ordered Sn0.5Ge0.5S0.5Te0.5 [Pm, no. 6], free-standing 2D crystal, 1 layer | HSE06 | calculated smallest direct gap 1.284 eV | hole mass (harmonic mean over directions) 0.150 m_e
CsClF6 [R-3, no. 148], (11-20)-oriented surface, 7.9 Å film | r2SCAN+SOC | calculated smallest direct gap 3.581 eV
MgCuP [P63mc, no. 186], (11-20)-oriented surface, 11.8 Å film | sX-LDA (remark: doubtful: the cells may differ in a second way, such as a distortion that only some of them made, so their differences needn't come from the stated change) | calculated smallest direct gap 0.916 eV
Rb4Au2O [C2/m, no. 12], (010)-oriented surface, 10.8 Å film | HISS+SOC | calculated smallest direct gap 1.709 eV
MgPbSnSe3 [P3m1, no. 156], (11-20)-oriented surface, 6.2 Å film | HSE06 | calculated smallest direct gap 1.040 eV
MgSn5Te6 [C2/m], (010) surface, 13.2 Å film | PBEsol | calculated smallest direct gap 0.602 eV
CsK2AsO4 [I-42m, no. 121], (100)-oriented surface, 15.9 Å film | HSE03 | calculated smallest direct gap 4.194 eV
magnesium dicarbide [P42/mnm, no. 136] | vdW-DF3-opt1 | calculated smallest direct gap 2.958 eV
ZrRhAs [F-43m, no. 216], (110)-oriented surface, 8.5 Å film | HSE06 | calculated smallest direct gap 0.593 eV
BaRhO6I [P312, no. 149], (11-20)-oriented surface, 5.2 Å film | mBEEF | calculated smallest direct gap 1.237 eV
BaAg2SnS2Se2 [C2, no. 5], (100)-oriented surface, 4.1 Å film | HSE06 | calculated smallest direct gap 2.863 eV
GaAlBAs3 [Cm], (010) surface, 9.4 Å film | HSE06 | calculated smallest direct gap 1.605 eV